Simulation summary

- trigonal GaAuTe2 in P3m1, #156: PET-OMat-S (machine-learned potential) V/N 31.9 Å^3/atom
- FeCoSeTe in Pmm2: rev-vdW-DF2 lattice parameter a 3.716 Å, lattice parameter b 3.723 Å, length of lattice vector c 5.653 Å, calculated density 6.823 g/cm³, mean nearest-neighbour distance 2.334 Å, mean layer spacing 5.653 Å
- Cd4S3Te in Pmm2: Stillinger-Weber (force field) modulus of rigidity (Hill average) 33.72 GPa, VRH Young's modulus 84.25 GPa, maximum zone-centre phonon frequency ω_max of the modelled cell 370.3 cm-1, Poisson's ratio (Voigt–Reuss–Hill average) 0.249, polycrystalline longitudinal elastic wave velocity v_l 4.407 km s⁻¹, v_t (polycrystal) 2.547 km s⁻¹
- SnIrO4 in I41md, (110) surface, 4.6 Å film: PBEsol mean nearest-neighbour distance 1.959 Å, film thickness measured between the outermost atomic centers 4.293 Å, shortest interatomic distance 1.909 Å
- Na4SiGeS6 in Cm: SevenNet-l3i5 (machine-learned potential) Debye temperature (elastic) 246.4 K
- beta-lithium aluminide in Fd-3m, #227, neutral Li interstitial, 32-atom supercell: PBEsol maximum change in position of a host atom 0.747 Å
- rhombohedral sodium yttrium sulfide in R-3m, #166, Mg-on-Na substitution, 1/7 substitution: r²SCAN substitution energy E_sub 1.29 eV
- rhombohedral Si2CGe in R3m, #160, B-on-C substitution, 1/16 substitution: PBEsol substitution energy E_sub -1.26 eV